Calculated properties

Cu6Ag2Ge in Imm2 was studied in r2SCAN, where its D_calc equals 9.289 g cm⁻³, its average nearest-neighbor distance equals 2.541 Å, its lattice constant a equals 3.732 Å, its cell parameter along the b axis equals 7.981 Å, its c-axis length equals 8.038 Å and its average distance from Cu to its 12 nearest neighbors equals 2.641 Å.

Within MS0, LaMnRuP2 in I-4m2 is found to have a volume of 16.5 A^3/atom.

LiNa3I4 in I-42m was studied in r2SCAN, where its directionally averaged hole effective mass (harmonic mean) equals 1.289 m_e and its frequency of the highest optical mode at Γ in the computed cell equals 264.2 cm⁻¹.

Cu2InGaS4 in I-4 (+3.6% shear strain between [001] and [110]) was studied in HSE06 (remark: without LO-TO splitting), where its highest-frequency Γ mode without LO–TO splitting equals 350 cm⁻¹.

Within LDA, NbRh3Ga2 in P4/mmm (remark: doubtful: it includes the strain energy of another functional's geometry) is found to have a heat of formation of -0.63 eV atom⁻¹.

CaTi2Ir3 in P4/mmm was studied in HSE06, where its density of states within about 0.4 eV of the Fermi energy equals 0.346 states/eV per atom.

MgGa2SiN4 in I-42m was studied in PBEsol on HSE06 bands + SOC, where its orientation-averaged electron mobility at 300 K equals 647.8 cm2/V·s, its electron mobility in the ab plane at 300 K equals 680.3 cm2/V·s, its electron mobility along the c axis at 300 K equals 582.9 cm2/V·s, its one-third of the trace of the hole mobility tensor at 300 K equals 59.68 cm2/V·s, its hole mobility within the (001) plane at 300 K equals 47.41 cm2/V·s and its μh along c at 300 K equals 84.24 cm2/V·s.

Within LDA, LaZn4Pd in F-43m is found to have a heat of formation of -0.32 eV atom⁻¹.